{"compound": "4H-SiC", "system": "substitutional Mg impurity at the Si site next to a Si antisite on the C site, on the quasi-cubic site of C and the quasi-cubic site of Si, net spin 2 μB at charge +2 and 1 μB at charge +1, in a metastable form at charge +1", "method": "HSE06", "remark": "one charge is never the lowest (negative U); it has rearranged away from the named sites; such values missed their lab check", "emission bandwidth at 0 K for electron capture by a center of charge +2 [eV]": 0.34, "FWHM at 0 K of the luminescence from hole capture by a centre of charge +1 [eV]": 0.37}
{"compound": "ordered Hf0.5Zr0.5O2", "space_group": "No. 7", "system": "substitutional W impurity at the Hf site next to H at an interstitial site, net spin 1 μB at charge -2 and 0 μB at charge -3, in a metastable form at charge -2", "method": "DD-r2SCAN", "remark": "the host also self-traps holes; such values missed their lab check", "FWHM at 0 K of the luminescence from hole capture by a centre of charge -3 [eV]": 0.47}
{"compound": "m-ZrO2", "system": "substitutional C impurity at the O site, on the O site with 3 Zr neighbours at a mean 2.09 Å, net spin 1 μB at charge +1 and 0 μB at charge 0, in a metastable form at charge 0", "method": "HISS", "remark": "one charge is never the lowest (negative U); such values missed their lab check", "emission bandwidth at 0 K for electron capture by a center of charge +1 [eV]": 0.56}
{"compound": "diamond cubic Si", "space_group": "Fd-3m", "system": "Au on Si's site next to Ga on Si's site, net spin 1 μB at charge +1 and 2 μB at charge 0", "method": "HSE06", "remark": "the spin is unsure; such values missed their lab check", "emission bandwidth at 0 K for electron capture by a center of charge +1 [eV]": 0.09, "FWHM at 0 K of the luminescence from hole capture by a centre of charge 0 [eV]": 0.07}
{"compound": "beta-Si3N4", "system": "substitutional P impurity at the Si site next to a substitutional P impurity at the Si site, net spin 0 μB at charge +2 and 1 μB at charge +1", "method": "DD-r2SCAN", "remark": "one charge is never the lowest (negative U); the pair isn't bound at some charges; such values missed their lab check", "emission bandwidth at 0 K for electron capture by a center of charge +2 [eV]": 0.44, "FWHM at 0 K of the luminescence from hole capture by a centre of charge +1 [eV]": 0.78}
{"compound": "bixbyite Y2O3", "system": "substitutional Ti impurity at the Y site, on the Y site with 6 O neighbours at a mean 2.28 Å, net spin 1 μB at charge 0 and 2 μB at charge -1", "method": "DD-r2SCAN", "remark": "the host also self-traps holes; such values missed their lab check", "FWHM at 0 K of the luminescence from hole capture by a centre of charge -1 [eV]": 0.66}
{"compound": "monoclinic HfO2", "system": "substitutional In impurity at the Hf site next to H at an interstitial site, net spin 0 μB at charge 0 and 1 μB at charge -1", "method": "r2SCAN", "remark": "one charge is never the lowest (negative U); one charge would lose its carrier to a band; the host also self-traps holes; such values missed their lab check", "FWHM at 0 K of the luminescence from hole capture by a centre of charge -1 [eV]": 0.52}
{"compound": "C", "space_group": "No. 227", "system": "substitutional Be next to substitutional O, net spin 0 μB at charge 0 and 1 μB at charge -1", "method": "DD-r2SCAN", "remark": "such values missed their lab check", "FWHM at 0 K of the luminescence from hole capture by a centre of charge -1 [eV]": 0.33}
{"compound": "α-Al2O3", "space_group": "R-3c", "system": "Te on O's site, net spin 0 μB at charge +4 and 1 μB at charge +3", "method": "HISS", "remark": "it has rearranged away from the named sites; one charge is never the lowest (negative U); an unsure charge correction; such values missed their lab check", "emission bandwidth at 0 K for electron capture by a center of charge +4 [eV]": 0.68, "FWHM at 0 K of the luminescence from hole capture by a centre of charge +3 [eV]": 0.68}
{"compound": "GaN", "system": "substitutional Ca impurity at the Ga site next to a substitutional Mn impurity at the Ga site, net spin 3 μB at charge 0 and 4 μB at charge -1", "method": "HISS", "remark": "such values missed their lab check", "emission bandwidth at 0 K for electron capture by a center of charge 0 [eV]": 0.55, "FWHM at 0 K of the luminescence from hole capture by a centre of charge -1 [eV]": 0.42}
{"compound": "AlN", "system": "substitutional Ir impurity at the Al site, net spin 1 μB at charge -3 and 0 μB at charge -4", "method": "DD-r2SCAN", "remark": "an unsure charge correction; such values missed their lab check", "FWHM at 0 K of the luminescence from hole capture by a centre of charge -4 [eV]": 0.43}
{"compound": "cubic In2O3", "system": "substitutional Ga impurity at the In site next to a vacant In site, on the In site with 6 O neighbours at a mean 2.19 Å and the In site with 6 O neighbours at a mean 2.19 Å, net spin 1 μB at charge -2 and 0 μB at charge -3, in a metastable form at charge -3", "method": "r2SCAN", "remark": "one charge is never the lowest (negative U); the host also self-traps holes; such values missed their lab check", "FWHM at 0 K of the luminescence from hole capture by a centre of charge -3 [eV]": 0.31}